Simulation summary

[DFT (r2SCAN)] monoclinic Gd₃AmS₆ (P2₁/m): magnetization = 0.29 T
[DFT (r2SCAN)] orthorhombic Ba₃Sr₂Ag₃ (Cmcm): magnetization = 0.026 T, spin polarization at the Fermi level = 14 %
[DFT (r2SCAN)] monoclinic Rb₂K(CO₃)₂ (C2/m): magnetization = 0.063 T, spin polarization at the Fermi level = -100 %
[DFT (r2SCAN)] trigonal Cs₃K₂HgF₉ (P3̄m1): magnetization = 0.072 T